hybrid DFT (HSE06) predicts that Au3Cu7 [C2/m] has a density of states within about 0.2 eV of the Fermi level of 0.221 states/eV per atom.
hybrid DFT (HSE06) predicts that TlNO2 [P3121] (-1.2% (0001) biaxial strain) (remark: doubtful) has a hole mass (harmonic mean over directions) of 1.693 m_e.
vdW-DF2 predicts that Cr2MoVN4 [P-6m2] (-2.25% (0001) biaxial strain, out-of-plane dimension fixed) has a density of states within about 0.2 eV of the Fermi level of 0.536 states/eV per atom, an energy relative to the unstrained cell of 20.72 meV/atom and a mean in-plane stress, positive in tension of -16.31 GPa.
rev-vdW-DF2 gives H2GaCl5 [P1] a mean electron effective mass of 0.81 m_e.
DFT (r2SCAN) predicts that CsNa2P [R3m] has a mean electron effective mass of 0.15 m_e.
DFT-PBEsol gives Ag8Cu [C2/m] (+4.5% (100) biaxial strain, out-of-plane dimension fixed) a density of states within about 0.2 eV of the Fermi level of 0.271 states/eV per atom, an energy relative to the unstrained cell of 47.35 meV/atom and a mean in-plane stress, positive in tension of 9.188 GPa.
SevenNet-l3i5 (machine-learned potential) gives Zr6O3N [R-3] a formation energy of -1.90 eV/atom.
DFT (LDA) gives Ti2Cu3Ag3 [Pmm2] a computed band gap of 0.00 eV.